Task: estimate the rev-vdW-DF2 result for Mo(cyclo-CCHCHCHCHCH)(C6H6)* → Mo(C6H6)* + cyclo-CCHCHCHCHCH* on Mo(110) (remark: the saddle has no imaginary mode on a rigid slab).
Answer: Mo-C distance in the transition state (breaking bond) 2.83 Å, net Bader charge on the adsorbate in the transition state -1.93 e and zero-point correction to the forward barrier -0.01 eV